First-principles data

Q: What does PBE+D3(BJ) give for a sheet of In2S3?
A: The conduction band minimum below the vacuum level is 5.77 eV.

Task: estimate the DFT-LDA result for a 2D slab of MoSeTe (two layers, turned 180°, Se over Te) (remark: doubtful).
Answer: conduction band minimum below the vacuum level 3.68 eV